First-principles data

With r2SCAN+D3(BJ), we obtain for La2AsBr2 in P-3m1 a lattice constant a of 4.313 Å, a lattice constant c of 10.04 Å, a density of 5.262 g/cm³, a mean distance to the nearest neighbour of 3.039 Å and a mean distance from As to its 6 nearest neighbours of 3.006 Å.